crystal & symmetry & case & functional & result \\
\hline
Y$_{2}$SSe$_{2}$ & No. 166 & - & PET-OMAD-S+D3(BJ) (machine-learned potential) & Voigt–Reuss–Hill shear modulus 27.08 GPa; Hill Young's modulus E$_{H}$ 68.19 GPa; elastic constant C$_{11}$ 103.5 GPa; elastic constant C$_{12}$ 29.23 GPa; elastic constant C$_{13}$ 23.61 GPa; elastic constant C$_{33}$ 71.78 GPa \\
CdPb$_{5}$S$_{5}$Se & No. 156 & [0001] axis strained uniaxially by -1% & DFT-r2SCAN & ΔE vs. the undeformed cell 0.458 meV per atom; σ$_{uniaxial}$ (tensile > 0) -0.558 GPa \\